Calculated properties

Crystal  Case  Functional  Remark  Electronic reaction energy [kJ/mol]
aqueous-phase reaction between H2O and Hf(NH2)3(NHHf(NH2)3) producing Hf(NH2)4 and Hf(OH)(NH2)3  undissociated molecules at 1 mol/L in pure water, no explicit solvent  ωB97M-V/SMD//B3LYP-D4  checked against only a few measurements  -36.9